[r2SCAN on r2SCAN+rVV10 geometries] R3m γ-InSe with 2% Br_Se (Br concentration 3.4×10²⁰ cm⁻³), bulk layered crystal, periodic array of neutral dopants, site bound to 3 In within the top half of its layer (z axis), at the pristine r2SCAN+rVV10 lattice, dopant on a 3m site, spin-orbit coupling not included (remark: not checked against measurements; another form is close in energy, and other methods may prefer it): Fermi-surface band velocity as a fraction of the undoped band's, corrected for folding by the dopant superlattice = 0.95, unfolded spectral weight at the Fermi level = 88 %, Br band character at E_F = 2.9 %, wavefunction weight of the undoped band on the replaced atom at k_F = 0.7 %
[PBEsol on r2SCAN geometries] niobium subnitride (Nb2N) (P-31m, No. 162), point defect Be_i (remark: not checked against measurements): Be defect formation energy (reference: elemental bulk Be) = 2.04 eV
[DFT-r2SCAN] a-Ga-Zn-O (cation ratio Ga:Zn = 1:1), O atom (bonded to 2 Ga and 1 Zn; 2.94 Å from the defect) at an O vacancy with one H 2.4 Å away (charge -1; as H on metal; the missing O was bonded to 1 Ga and 2 Zn; the metals nearest to the vacant site are Ga at 1.4 Å, Zn at 1.6 Å, Zn at 1.7 Å, Ga at 3.3 Å and Ga at 3.4 Å) (remark: not checked against measurements; a learned potential made the glass; metals trap two of the electrons; without the cell's charged background, about 0.2 eV higher per unit of positive charge; with the core hole its sign may differ): initial-state chemical shift of the O 1s binding energy from its mean in the defect-free film = -0.40 eV, O 1s binding energy shift without final-state effects, relative to the same atom in the absence of the defect = -0.11 eV
[harmonic transition-state theory on RPBE//rev-vdW-DF2] the reaction SiH(CH3)3* → SiH(CH3)2* + CH3* on Ru(0001) precovered with 9.8 O per nm², 1.02 nm² cell (remark: the barrier may be too high, as the path starts above the reactants' lowest state; the layer rearranges into a higher form than its reference, and a lower one may exist; any barrier to entering the layer is left out; DFT didn't follow the whole path; may be too fast, as any rise to the separated fragments isn't counted): base-10 logarithm of the reaction probability per incident gas molecule at 300 °C, if not blocked by the layer = -21.4
[DFT-HSE06] regular Ge-Ge bond with added 2 H near the interface of nitrided GeO2 on Ge(001), 1.1 angstroms inside the germanium from interface 2 (remark: one site in one model; the passivant doesn't stay bonded at the defect; its depth differs with its charge; this method missed its lab check): isotropic HFCC (73Ge) of the atom with the largest spin population, charge state +3 = -205.9 MHz
[DFT-r2SCAN] As-substituted InGaZnO4 (R3m, 11.1% of the Ga sublattice, 1.4×10²¹ cm⁻³), ordered uncharged dopants of point symmetry m, crystal with separate gallium and zinc layers, r2SCAN-optimized lattice of the undoped material, spin-orbit effects ignored (remark: not checked against measurements; another form is close in energy, and other methods may prefer it): calculated average position of the impurity-derived gap band with respect to the valence band top = 1.18 eV, calculated minimum energy E_min of the impurity-derived gap states (vs. VBM) = 0.78 eV, calculated E_max(in-gap impurity band) − E_v = 1.28 eV, electron occupancy of the impurity band in the bandgap = 100 %, proportion of the impurity-induced gap states residing on arsenic = 23 %, fraction of the in-gap impurity band localized on the nearest neighbors of As = 54 %
[DFT-r2SCAN] amorphous In-Ga oxide (In:Ga = 2:1), nearest metal to an H on metal at an O vacancy holding one H (charge +1) (remark: such values missed their lab check, which had only other elements; a learned potential made the glass; some sites include a lasting rearrangement of the glass): average magnitude of C_Q = e²qQ/h for ¹¹⁵In over 10 sites where the species is In = 164 MHz, min. absolute ¹¹⁵In QCC (C_Q, 10 In sites) = 72 MHz, unsigned quadrupolar coupling C_Q of the ¹¹⁵In nucleus, greatest value among 10 sites where the species is In = 291 MHz, 1σ scatter of absolute ¹¹⁵In C_Q values over 10 sites occupied by In = 81 MHz, average absolute quadrupolar coupling constant C_Q of In-115, 3 sites bonded to 4 O and 1 H = 247 MHz, average absolute quadrupolar coupling constant C_Q of In-115, 5 sites bonded to 5 O and 1 H = 105 MHz
[r2SCAN ΔSCF] a-In-Ga-O (cation ratio In:Ga = 1:1), O atom (neighbours Ga at 1.88 Å (which has 4 O), In at 2.08 Å (4 O), In at 2.13 Å (4 O); 2.35 Å from the defect) at an O vacancy (charge 0; the missing O was bonded to 3 In and 1 Ga; nearest metals In at 1.6 Å, In at 2.0 Å, Ga at 2.4 Å, In at 2.4 Å and In at 3.7 Å) (remark: not checked against measurements; a learned potential made the glass): O 1s core-level binding energy shift relative to the O average in the defect-free film = -0.10 eV
[r2SCAN on HSE06 geometries] wurtzite AlN (P63mc), Ca on Al's site next to Mg on Al's site, charge -1, spin 1/2, about Cs symmetry, nucleus: N with 4 Al at 1.86 to 1.91 Å, 2.8 Å from the atom with the most spin, mean of 2 alike (remark: in a test radical the isotropic part was over 25% off the all-electron value): a_iso(¹⁴N) = 4.78 MHz, nitrogen-14 anisotropic hyperfine parameter (A∥ − a)/2 = 3.00 MHz
[HSE06 on r2SCAN geometries] a-In-Zn-O (cation ratio In:Zn = 5:1), O atom (bonded to 4 In; 2.67 Å from the defect) at an O vacancy (charge 0; the missing O was bonded to 3 In; nearest metals In at 2.3 Å, In at 2.3 Å, In at 2.4 Å, In at 2.8 Å and In at 3.2 Å) (remark: such values missed their lab check; a learned potential made the glass): ¹⁷O quadrupole coupling constant (C_Q) = 3.74 MHz
[DD-PBE0 on HSE06 geometries] β-gallia (C2/m, No. 12), point defect Mo_Ga, charge +1, spin 1, on the Ga site with 6 O at a mean 2.00 Å, about C1 symmetry, nucleus: Ga with 6 O at 1.92 to 2.08 Å, 3.09 Å from the atom with the most spin: C_Q(⁶⁹Ga) = 12.8 MHz, net spin within the atom's Voronoi cell = 0.010 electrons
[r2SCAN on r2SCAN+rVV10 geometries] clean anatase TiO2(101) surface, intact adsorbed NH3, at a coverage of 0.86/nm²: adsorbate-induced vacuum level shift relative to the adsorbate-free surface = -0.78 eV
[DD-RSH-CAM] ordered Hf0.5Zr0.5O2 (Cmmm, No. 65), point defect Mn_Zr (remark: this method missed its lab check): q_min (lowest stable charge state) = -2 e
[rev-vdW-DF2//r2SCAN+rVV10] (001)-(2×1) surface of Si with a Ge surface layer one atom thick, clean away from the reaction site, reaction In(CH3)2* → InCH3* + CH3* (decomposition of an adsorbed fragment; the group's CH3 moves to a surface Ge atom that is three or more bonds from its site, and its In atom bonds to a surface Ge atom that is two bonds from its site) at the two atoms of one dimer (Ge-In(CH3)2 and Ge-CH3), 2.36 nm² slab cell (remark: not checked against measurements): reaction energy for forming the product at the most favorable site found = -1.01 eV
[RPBE] Ti on the Co site at the Σ9 (221)[1-10] symmetric tilt GB in CaF₂-type CoSi2, solute concentration per unit boundary area: 0.79 nm⁻² (remark: not checked against measurements): E_seg at the most stable site vs. the same site type in bulk CoSi2 (negative if bound) = -1.96 eV
[r2SCAN+rVV10] hydrogenated amorphous silicon, with 10% H (modelled as H12Si108), reaction Si-H + NH3 → Si-NH2 + H2 of one molecule with one Si-H bond, at one 1.5 Å bond picked as typical, with the attacked Si bonded to H at 1.50, Si at 2.35, Si at 2.36 and Si at 2.36 Å, and the leaving H to 1 Si (remark: a learned potential made the glass; some cells of the glass have a lower form): zero-point contribution to the precursor-state energy (referenced to the gas-phase molecule and pristine glass) = 0.12 eV, ΔE_ZPE for the reaction of the free gas with the empty glass, with the by-product removed to the gas phase = -0.15 eV
[rev-vdW-DF2] free-standing 2H-MoTe2 monolayer with an adsorbed Fe atom (remark: the same atoms are lower as another defect; not checked against measurements): neutral-state formation energy with body-centred cubic iron as the reference phase = 3.17 eV
[RPBE//rev-vdW-DF2] the reaction IrCl(CO)3* → IrCl(CO)2* + CO* on Si-terminated IrSi(011) (axes b < a < c) precovered with 7.6 CH3 per nm², 1.57 nm² cell (remark: an adsorbed state may be short-lived; the layer rearranges into a higher form than its reference, and a lower one may exist; the reactant is unbound in this method, so this means little): activation energy (E_a) relative to the adsorbed reactant state = 2.73 eV
[RPBE//rev-vdW-DF2] the reaction SiCl2* → SiCl* + Cl* on Rh(100) (remark: the saddle is mainly another motion than the bond's breaking): activation energy (E_a) relative to the adsorbed reactant state = 0.24 eV, TS energy vs. gas-phase reactant = -2.40 eV
[r2SCAN+rVV10] LaCl3(10-10), reaction LaI3* → La vacancy + LaI3(g) at a top La atom (originally bonded to 8 Cl), lateral cell area of 1.96 nm² (remark: not checked against measurements; a state may be metastable): energy change on desorption of the etch product = 4.93 eV
[ωB97M-V/SMD//B3LYP-D4] the aqueous cleavage of the Si-O bond of Si(OH)3-OHf(OH)3 (a cluster model of a silicate of Hf) by water (helped by H3PO4), 3 further explicit waters, etchant at 1 mol/L, associative path (remark: this method missed its lab check; includes the metal's uptake of water; the metal may hold too few waters; forms with a further bridge, which can be much lower, were left out): electronic energy of the first saddle point (Si–O bond making with 2 H transfers) relative to the separated-reactant asymptote = -84.3 kJ/mol, electronic energy ΔE of the addition intermediate referenced to the free reactants = -106.2 kJ/mol, ΔE_elec of the Si–O bond-breaking transition state TS2 vs. separated reactants = -94.1 kJ/mol
[r2SCAN+rVV10] ZrCl4 adsorbed on bare Si(111), with adatoms and rest atoms (2×2), coverage 0.65 per nm², intact (remark: partly dissociated, with a bond stretched by over 18%; at best metastable, as a reacted form is lower in r2SCAN+rVV10): shortest Zr-Si bond length between adsorbate and surface = 2.75 Å, shortest Cl-Si bond length between adsorbate and surface = 2.22 Å, largest change in zirconium-chlorine bond length on adsorption = 0.467 Å
[DFT-PBEsol] CuAl2 (I4/mcm), randomly placed Zn atoms on Al sites, 11.9 per 100 lattice sites, or 18% of the Al sites: crystal density = 5.07 g/cc, volume dilatation referred to a perfect lattice of as many sites (uncertain by no less than 0.5 percentage points) = -1.1 %
[PBEsol ΔSCF on r2SCAN geometries] cubic scandium(III) oxide (Ia-3, No. 206), Zr_Sc-H_i pair, charge 0, on the Sc site with 6 O at 2.08 to 2.16 Å, atom: O with 1 Zr at 2.07 Å and 3 Sc at 2.10 to 2.17 Å, 2.1 Å from the defect (remark: such values missed their lab check): O 1s core-level shift relative to the perfect crystal = 0.32 eV
[PBEsol on rescaled r2SCAN geometries] tantalum heminitride (Ta2N) (P-3m1, No. 164), freestanding 0.49 nm thick membrane with (0001) surface orientation, made, atomic layers: 3, termination: Ta on N (both faces), unrelaxed first interlayer spacing: 1.26 Å, temperature: 300 K, current direction: [1-100] (remark: not checked against measurements): conductance per unit width in the ballistic limit (Fermi energy shifted by -0.2 eV) = 5.63 G₀/nm, conductance per unit width in the ballistic limit (Fermi energy shifted by -0.1 eV) = 5.40 G₀/nm, conductance per unit width in the ballistic limit (Fermi energy shifted by +0.1 eV) = 6.07 G₀/nm, conductance per unit width in the ballistic limit (Fermi energy shifted by +0.2 eV) = 6.43 G₀/nm
[CCSD(T)//ωB97X-D3(BJ)] gas-phase electron-impact dissociative ionization HfCl3(NCO) + e⁻ → NCO⁺ + HfCl3 + 2e⁻ (remark: not checked against measurements): thermochemical threshold at 0 K = 17.12 eV
[DFT-r2SCAN] amorphous Ga-Zn oxide (Ga:Zn = 2:1), Zn atom (bonded to 4 O; 3.37 Å from the defect) at an O vacancy holding one H (charge +1; as H on metal; the missing O was bonded to 2 Ga and 2 Zn; nearest metals Zn at 1.9 Å, Ga at 1.9 Å, Zn at 2.4 Å, Ga at 2.4 Å and Zn at 3.4 Å) (remark: such values missed their lab check; a learned potential made the glass): ⁶⁷Zn quadrupole coupling constant (C_Q) = 17.0 MHz, asymmetry parameter of the nuclear quadrupole interaction = 0.69
[HISS + one-dimensional multiphonon theory with HSE06 coupling] beta-Si3N4 (P63/m), O on N's site next to a vacancy of N, on the N site with 3 Si neighbours at a mean 1.73 Å and the N site with 3 Si neighbours at a mean 1.74 Å, net spin 1 μB at charge -1 and 0 μB at charge -2 (remark: from an extrapolated curve; depends on where the coupling is taken; such values missed their lab check badly, and real capture can be far faster): electron capture cross-section σ_n at 300 K via direct multiphonon emission, defect charge q = -1 before capture = 2.9e-20 cm²
[DD-PBE0 on HSE06 geometries] 4H-carborundum, Be_Si-O_i pair, 4H polytype, charge -1, spin 1/2, on the quasi-cubic site of Si, about Cs symmetry, nucleus: O with 1 C at 1.36 Å, 1 Si at 1.67 Å and 1 Be at 1.78 Å, part of the defect, 1.36 Å from the atom with the most spin: isotropic ¹⁷O HFCC = -12.2 MHz, uniaxial hyperfine constant b of the oxygen-17 nucleus (A∥ = a + 2b) = -16.5 MHz, ¹⁷O quadrupolar coupling constant C_Q = 8.28 MHz, net spin within the atom's Voronoi cell = 0.085 electrons
[r2SCAN+rVV10] (101)-oriented alpha-cristobalite SiO2 with 4.9 Q3 Si-OH surface sites per nm², band of the bend of OH bonded to Si (mixed with the motion of the slab's own bonds; one mode per cell) at the reacting site before the step O-HfCl3* + H → O-HfCl2* + HCl (earlier: HfCl4 binds at O-H and loses Cl as HCl), lateral cell size 1.6 nm² (remark: not checked against measurements; less sure, as it couples to atoms that were held): surface-normal component of the infrared intensity per cell = 37 km/mol
[r2SCAN+rVV10] MgF2(110), ligand transfer F* + B(CH3)3 → CH3* + BF(CH3)2, which hands CH3 to a top Mg atom (originally bonded to 5 F), 1.58 nm² cell (remark: not checked against measurements; the product has a lower form): net reaction energy including product desorption, relative to the separated reactants = 2.40 eV, desorption energy of the volatile product = 1.19 eV
[DFT-r2SCAN] GaAs (F-43m), ordered alloy with Al on 1 of 8 Ga sites, neutral Ga7AlAs8 cell of symmetry F-43m, in shear on (111) along [11-2], other stresses relaxed: bond distance r_Ga–As (bond with the largest elongation, shear strain 17.5%) = 2.485 Å, bond distance r_Ga–As (bond with the largest elongation, shear strain 21%) = 2.496 Å, bond distance r_Ga–As (bond with the largest elongation, shear strain 24.5%) = 2.508 Å, bond distance r_Ga–As (bond with the largest elongation, shear strain 28%) = 2.520 Å, bond distance r_Ga–As (bond with the largest elongation, shear strain 31.5%) = 2.534 Å, bond distance r_Ga–As (bond with the largest elongation, shear strain 35%) = 2.548 Å